adsorbed Si(CH3)3(OC(CH3)(CHC(CH3)(O))) species on the (0001) facet of Ru by rev-vdW-DF2 (remark: this method missed its lab check on binding energies) => harmonic ΔG_ads at 200 °C, 10 Pa -0.95 eV, harmonic ΔG_ads at 300 °C, 10 Pa -0.61 eV, harmonic ΔG_ads at 400 °C, 10 Pa -0.27 eV
non-crystalline HfAl2O5, reaction Hf-O + H2O → Hf-OH + H-O of one molecule with one Hf-O bond, at one 3.89 Å bond picked for a low transition state and for a low product, with the attacked Hf bonded to 6 O, and the leaving O to 1 Al and 2 Hf at angles of 64°, 67° and 134° to the bond, in the product by r2SCAN+rVV10 (remark: a learned potential made the glass; other bonds change too; the molecule falls apart with next to no barrier; the attacked bond doesn't fully break) => attacked-Hf Bader charge 2.64 e, partial charge (Bader) on the leaving O -1.45 e, net Bader charge on the reacting molecule's O -1.34 e, Bader charge on the transferred H atom 0.66 e
In-Ga-Zn oxide (amorphous, 2:1:2 metal atomic ratio), Zn atom (bonded to 4 O; 3.28 Å from the defect) at interstitial H (charge -1; as a hydroxyl; nearest metals Zn at 2.6 Å, In at 2.7 Å, In at 2.7 Å, In at 2.8 Å and Zn at 3.0 Å) by DFT-r2SCAN (remark: not checked against measurements; a learned potential made the glass; metals trap two of the electrons, and in HSE06 such forms are almost never as stable as charge +1; includes a lasting rearrangement of the glass; without the cell's charged background, about 0.2 eV higher per unit of positive charge; with the core hole its sign may differ) => initial-state contribution to the Zn 1s binding energy shift from the average over Zn atoms in the defect-free film 0.08 eV, initial-state chemical shift of the Zn 1s XPS binding energy from the same atom's defect-free value 0.29 eV
Si solute atom at the [1-10]-axis Σ3 symmetric tilt CSL boundary on the (112) plane of bcc Mo, Γ = 1/0.73 atoms/nm² by DFT-r2SCAN (remark: only its sign was checked against measurements) => ΔW_sep per solute atom (Rice-Wang), solute at the most stable site of either fracture surface, negative for embrittlement -1.25 eV, ΔW_sep (solute at its lowest-energy fracture-surface site) -0.27 J/m²